First-principles data

r²SCAN+D3(BJ) predicts that tetragonal GeMo2SiSb2 (space group P-4m2) has a density of states within about 0.2 eV of the Fermi energy of 0.665 states/eV per atom. r²SCAN-L predicts that cubic OsPdP (space group F-43m) has a density of states within about 0.2 eV of the Fermi energy of 0.393 states/eV per atom and a Fermi-surface average of v_F of 7.731 10⁵ m/s. DFT-r2SCAN gives tetragonal Pt8Sn (space group I4/mmm) a density of states within about 0.2 eV of the Fermi energy of 0.952 states/eV per atom. DFT-r2SCAN gives trigonal Pd2In3 (space group P-3m1) (-2.4% uniaxial strain parallel to [0001]) a density of states within about 0.2 eV of the Fermi energy of 0.282 states/eV per atom, a strain energy E_s of 4.697 meV per atom and a tension-positive uniaxial stress of -2.874 GPa. WC predicts that orthorhombic Co2C (space group Pnnm) has a density of states within about 0.2 eV of the Fermi energy of 0.952 states/eV per atom. LAK predicts that TaTiSi4 (space group Amm2) (on the lattice of ZrTiSi4) has a density of states within about 0.2 eV of the Fermi energy of 0.462 states/eV per atom. HSE12s+SOC predicts that orthorhombic HfCoZn (space group Cmcm) (+1.5% uniaxial strain parallel to [100]) has a density of states within about 0.2 eV of the Fermi energy of 0.468 states/eV per atom. vdW-DF3-opt2 gives tetragonal Co2HfSi2 (space group I4/mmm) (+3.6% [100]/[001] shear strain) a density of states within about 0.2 eV of the Fermi energy of 0.539 states/eV per atom, a strain energy E_s of 6.196 meV per atom and a shear stress τ of 4.193 GPa. DFT-PBEsol gives tetragonal LuSc3In4 (space group I4/mmm) a density of states within about 0.2 eV of the Fermi energy of 0.875 states/eV per atom. DFT-PBEsol predicts that Mg2RuGa3 (space group R-3m) (-2% biaxial strain in the (0001) plane) has a density of states within about 0.2 eV of the Fermi energy of 0.371 states/eV per atom, a strain energy E_s of 7.759 meV per atom and a mean in-plane stress σ_∥ (positive = tensile) of -3.968 GPa. vdW-DF-cx predicts that orthorhombic La3YBi4 (space group Cmmm) (+6.75% [100]/[001] shear strain) has a density of states within about 0.2 eV of the Fermi energy of 0.148 states/eV per atom, a strain energy E_s of 31.26 meV per atom and a shear stress τ of 4.334 GPa. DFT-PBEsol gives monoclinic CuSn (space group P2_1/m) a density of states within about 0.2 eV of the Fermi energy of 0.334 states/eV per atom and a Fermi-surface average of v_F of 10.95 10⁵ m/s. rVV10 predicts that trigonal TiPt2S2Se4 (space group P3m1) (-0.5% biaxial strain parallel to (0001)) has a density of states within about 0.2 eV of the Fermi energy of 0.294 states/eV per atom, a strain energy E_s of 0.485 meV per atom and a mean in-plane stress σ_∥ (positive = tensile) of -0.742 GPa. DFT-r2SCAN gives rhombohedral Ta2W3Mo2 (space group R-3m) a density of states within about 0.2 eV of the Fermi energy of 0.383 states/eV per atom. WC gives AgAuIn2 (space group Amm2) a density of states within about 0.2 eV of the Fermi energy of 0.310 states/eV per atom. PBEsol+SOC predicts that hexagonal Mo3Rh2Co (space group P-6m2) has a density of states within about 0.2 eV of the Fermi energy of 0.981 states/eV per atom, a largest local magnetic moment (spin contribution) of 0.524 Bohr magnetons and a largest magnitude of the atomic orbital moment μ_L of 0.042 Bohr magnetons. r²SCAN+SOC predicts that B2 CoFe (space group Pm-3m) has a density of states within about 0.2 eV of the Fermi energy of 0.364 states/eV per atom, a largest local magnetic moment (spin contribution) of 3.041 Bohr magnetons and a largest magnitude of the atomic orbital moment μ_L of 0.061 Bohr magnetons. When it is measured, the ordered moment is 2.9 μB (for Fe, ordered alloy, neutron diffraction and magnetometer). DFT-HSE06 gives orthorhombic TiTa3Si2 (space group Fmm2) a density of states within about 0.2 eV of the Fermi energy of 0.447 states/eV per atom, a Voigt–Reuss–Hill shear modulus of 138.1 GPa, a Young's modulus E in the Hill approximation of 340.8 GPa, a Poisson's ratio (Voigt–Reuss–Hill average) of 0.234, a polycrystalline longitudinal sound velocity of 5.926 km s⁻¹ and a transverse elastic wave velocity in the polycrystal of 3.491 km s⁻¹. HSE03 gives tetragonal FePt2Ni (space group P4/mmm) a density of states within about 0.2 eV of the Fermi energy of 0.315 states/eV per atom, a spin polarisation near the Fermi level of -45.41 % and a largest local magnetic moment (spin contribution) of 3.741 Bohr magnetons. rMS-RPBEl predicts that cubic Cu2Ag (space group Fd-3m) (remark: doubtful: the average over energy may be far from the value at the Fermi level itself, and can even change the other way) has a density of states within about 0.2 eV of the Fermi energy of 0.325 states/eV per atom. DFT-HSE06 predicts that hexagonal PtTiGa (space group P6_3/mmc) has a density of states within about 0.2 eV of the Fermi energy of 0.688 states/eV per atom. DFT-HSE06 gives orthorhombic CrIr5 (space group Cmmm) a density of states within about 0.2 eV of the Fermi energy of 0.575 states/eV per atom, a spin polarisation near the Fermi level of 25.61 % and a largest local magnetic moment (spin contribution) of 2.964 Bohr magnetons. DFT-r2SCAN gives orthorhombic Ca2Rh2Mg (space group Immm) a density of states within about 0.2 eV of the Fermi energy of 0.449 states/eV per atom. DFT-r2SCAN predicts that cubic Mg2ScPd (space group F-43m) has a density of states within about 0.2 eV of the Fermi energy of 0.776 states/eV per atom, a Fermi-surface average of v_F of 3.892 10⁵ m/s, an orientationally averaged unscreened plasma frequency of 4.298 eV and a directionally averaged resistivity–mean free path product of 11.89 10⁻¹⁶ Ω m².